Computed values

r²SCAN+rVV10 predicts that Co1 La4 Te2(100) (I4/mmm, #139) (t<sub>film</sub> = 4.8 Å) has a vacuum work function of 2.88 eV.
PET-OMat-S (machine-learned potential) predicts that the point defect S<sub>Se</sub>[0] (next to 3 Hf) in Hf1 S2 Se2 Ta1 (P3m1, #156) (24-atom simulation cell, with respect to the elemental phases) (remark: doubtful: it includes the strain energy of another functional's geometry) has a defect formation energy of -0.49 eV.
PET-OMat-S (machine-learned potential) gives As substituting for Te (site 4 of 5) in Hg5ZnSeTe5 (P1) (1 in 15) a ΔE<sub>sub</sub> of 0.78 eV.
HSE06 hybrid DFT gives the point defect W<sub>Mo</sub> in Mo1 Ni3 (P6<sub>3</sub>/mmc, #194) (1/6 substitution) a density of states within about 0.4 eV of the Fermi energy of 0.650 states/eV per atom.